gas-phase oxidative addition Rh(C2H4)(acac) + NH3 → RhH(C2H4)(acac)(NH2), acac: acetylacetonate / ωB97M-V//ωB97X-D3(BJ) (remark: this method missed its lab check on activation energies) / activation enthalpy at 298 K (from separated reactants, singlet path) 9.4 kJ/mol
orthorhombic ZrSn2 [No. 70], lattice constants ordered as a < b < c / r2SCAN + Boltzmann transport with electron-phonon scattering (remark: this method missed its lab check) / phonon-limited resistivity at 295 K (along a) 14.5 μΩ cm / phonon-limited resistivity at 295 K (along b) 17.3 μΩ cm / phonon-limited resistivity at 295 K (along c) 15.4 μΩ cm / phonon-limited resistivity at 295 K (from the conductivity's mean over directions) 15.7 μΩ cm / electron mean free path at 295 K, as ρλ over the phonon-limited resistivity 11.5 nm
amorphous SiO2 with 4.1 OH per nm², reaction Ru(PhEt)(Et-chd) → Ru(PhEt)* + Et-chd (Ru(PhEt)(Et-chd) = (1-ethyl-1,4-cyclohexadiene)(ethylbenzene)ruthenium) at a full inhibitor layer of acetic acid (bound by AcOH + OH* → C2H3O2* + H2O; 3.4 per nm²), 1.45 nm² cell / rev-vdW-DF2//r2SCAN+rVV10 (remark: not checked against measurements; one patch of a glass that a learned potential made; the slab has a lower form) / reaction energy (from the separated reactants to the separated products) 2.30 eV
bare Ru(0001), C atom (in C2H6FSi; bonded to 3 H and Si; one of 2 alike) of reacted SiMe3F (split into C2H6FSi (on Ru) and CH3 (on Ru)), coverage 0.99 per nm² / r2SCAN ΔSCF on r2SCAN+rVV10 geometries (remark: not checked against measurements; other products may be lower) / core-level C 1s binding-energy shift (relative to C bonded to 3 H and Si in gaseous SiMe3F, after adding the adsorbate-free surface's work function) -1.35 eV / initial-state part of the C 1s shift (relative to C bonded to 3 H and Si in gaseous SiMe3F, after adding the adsorbate-free surface's work function) 0.85 eV / final-state (screening) part of the C 1s shift (relative to C bonded to 3 H and Si in gaseous SiMe3F, after adding the adsorbate-free surface's work function) -2.20 eV